DFT results

- (001)-oriented ScGe₃ surface (Cmcm), 7.6 Å film: SevenNet-l3i5 (machine-learned potential) surface energy γ 0.9 J/m^2
- (112̄0)-oriented CsNdS₂ surface (R3̄m), 6.3 Å film: DFT-PBEsol ionization potential 3.2 eV
- Sr₂In₂O₅, (100)-oriented slab, about 14 Å thick (on the ordered crystal's own axes): HISS ionization potential 5.1 eV
- (010)-oriented InGaAl₃Sb₅ surface (Imm2), 8.8 Å film: hybrid DFT (HSE06) ionization potential 5.1 eV
- (100)-oriented CdSnO₃ surface (Pnma), 11.2 Å film: DFT-PBEsol ionization potential 6.5 eV
- Hf3Pd5 (P4/mmm), (110) surface, 12.0 Å film: DFT-PBEsol DOS within ~0.2 eV of E_F 0.573 states/eV per atom
- MgZn7S8 (P3m1): DFT (r2SCAN) lattice parameter along the a axis 7.662 Å, cell parameter along the c axis 6.272 Å
- (100)-oriented HgS surface (Pmn2₁), 15.3 Å film: DFT (LDA) (remark: doubtful: it includes the strain energy of another functional's geometry) surface energy γ 0.1 J/m^2
- α-FeMoO4 (C2/m), Bi substituting for Fe (site 1 of 2), 1 in 4: DFT (r2SCAN) energy of substitution 2.5 eV
- (101)-oriented RaAgPoF surface (P4/nmm), 8.4 Å film: DFT (r2SCAN) ionization potential 2.6 eV
- wurtz-stannite Cu₂ZnSiS₄, Sb-for-Zn substitution, 1 in 4: DSH calculated widest DOS gap near the Fermi level E_F 1.276 eV, calculated electronic gap between occupied and empty levels 1.276 eV, net μ_spin per cell 1 μ_B, maximum spin magnetic moment on a single atom 0.330 μ_B; vs observed: undoped Cu2ZnSiS4 (orthorhombic wurtz-stannite, Pmn21): optical gap 3.25 eV (optical band edge)
- La2IrAg (R-3m), (11-20) surface, 6.3 Å film: SevenNet-0 (machine-learned potential) (remark: doubtful: the cells may differ in a second way, such as a distortion that only some of them made, so their differences needn't come from the stated change) surface energy γ 0.7 J/m^2
- (110)-oriented Rb₂TcCl₂I₄ surface (C2/m), 12.2 Å film: r2SCAN+SOC WF 5.4 eV
- inverse Heusler Fe₂CoGe, Be-for-Co substitution, 1 in 8: DFT-PBEsol energy of substitution 0.7 eV
- (110)-oriented Mo₄Cr₅ surface (I4/mmm), 6.3 Å film: hybrid DFT (HSE06) WF 4.9 eV
- Mg5Rh6Sn (Cmmm), (010) surface, 19.7 Å film: DFT (r2SCAN) WF 4.3 eV
- Ni₂CuTe₄S₂ (Cm): DFT (LDA) calculated E_gap 0.0 eV
- (101̄0)-oriented BaGa₅ surface (P6/mmm), 7.9 Å film: DFT (r2SCAN) mean nearest-neighbor separation 2.759 Å, film thickness (nucleus to nucleus) 6.363 Å, separation of the closest pair of atoms 2.513 Å
- (112̄0)-oriented NiAgF₂ surface (R3̄m), 4.4 Å film: HISS maximum spin magnetic moment on a single atom 1.807 μ_B
- Hf₈NiGe₃ (P422): MACE-MPA-0 (machine-learned potential) formation energy per atom -0.6 eV atom⁻¹
- Cr₂GaC (R3̄m): DFT (r2SCAN) DOS within ~0.4 eV of E_F 0.726 states/eV per atom, spin polarization near E_F 47.74 %, maximum spin magnetic moment on a single atom 1.929 μ_B
- NbCoAl (Pnma), (100) surface, 6.0 Å film: DFT (r2SCAN) surface energy γ 2.6 J/m^2
- CsHgBrI₂ (P2₁/m): MACE-MPA-0 (machine-learned potential) formation energy per atom -1.1 eV atom⁻¹
- Ta₂W₂Mo (R3̄m): DFT-PBEsol lowest Γ-point phonon frequency excluding acoustic modes (imaginary reported as negative) 153.7 cm-1
- Ru2GeSn (P4/mmm), neutral Ge vacancy, 32-atom cell: PBEsol+DMFT highest long-lived on-site d-electron moment in the paramagnetic (PM) phase 0.067 μ_B, largest equal-time local magnetic moment of any d shell 1.445 μ_B
- (010)-oriented Cd₃HgS₃Se surface (Cm), 6.3 Å film: DFT-PBEsol electron affinity (EA) 4.2 eV
- YSc₂Al (P4mm), Sn-for-Al substitution, 1 in 8: HSE03 DOS within ~0.4 eV of E_F 0.999 states/eV per atom
- V3B2 (P4/mbm), Ni substituting for V (12-fold site), 8.33% Ni: DFT (r2SCAN) DOS within ~0.4 eV of E_F 0.482 states/eV per atom
- (100)-oriented YNbSi surface (P4/nmm), 13.9 Å film: DFT (r2SCAN) DOS within ~0.2 eV of E_F 0.953 states/eV per atom
- (112̄0)-oriented CoAu₂CuSn₄ surface (P3m1), 8.2 Å film: DFT (r2SCAN) DOS within ~0.2 eV of E_F 0.603 states/eV per atom
- Ag₂Al₃ (P3̄m1): hybrid DFT (HSE06) volume 18 Å^3/atom
- ScPtGa (Pnma): DFT-PBEsol volume 17 Å^3/atom